DFT results

formula & system & method & remark & vertical +1→0 transition level above the VBM of monoclinic HfO₂ [eV] & energy gained by relaxing the defect in charge state 0 from the geometry of charge state +1 [eV] & mass-weighted structural difference between the equilibrium geometries in charge states +1 and 0 [amu^½ Å] \\
\hline
Ge on Hf's site near the interface of monoclinic HfO2(001) on amorphous SiO2 & d = 0.5 Å from interface 2 into the monoclinic HfO₂ layer, site with 7 O nearest neighbours & DFT-HSE06 & one site in one model; a metastable level; includes a wider rearrangement of the stack; this method missed its lab check; includes rebonding & 2.52 & 1.88 & 11.4 \\